## gaseous NbO2, name: niobium dioxide
ωB97M-V//ωB97X-D3(BJ) results
remark: not checked against measurements
vertical ionization potential: 7.84 eV

## Mn-doped tetragonal (P42/nmc) Hf₀.₅Zr₀.₅O₂ with Mn on 6.25% of cation sites and compensating vacancies on 3.12% of O sites, relaxed lattice parameters and positions (zero stress), one Hf₁₅Zr₁₅Mn₂O₆₂ SQS, no configurational averaging
HSE06 results
remark: not checked against measurements
calculated energy band gap (counting any defect levels): 4.2 eV